{"compound": "aluminum nitride", "system": "nickel dopant on an aluminum site, charge state -1, S = 1, approximately Cs symmetry", "method": "r²SCAN on HSE06 geometries", "total spin population on the Al atoms [electrons]": 0.04, "total spin population on the N atoms [electrons]": 0.34, "total spin population on the Ni atoms [electrons]": 1.62}
{"compound": "alpha-aluminum oxide", "system": "carbon dopant on an oxygen site paired with a silicon dopant on an aluminum site, spin-1 center in the +1 charge state, symmetry close to C1", "method": "PBEsol on HSE06 geometries", "total spin population on the Al atoms [electrons]": 0.18, "total spin population on the C atoms [electrons]": 1.35, "total spin population on the O atoms [electrons]": 0.47, "total spin population on the Si atoms [electrons]": 0.01}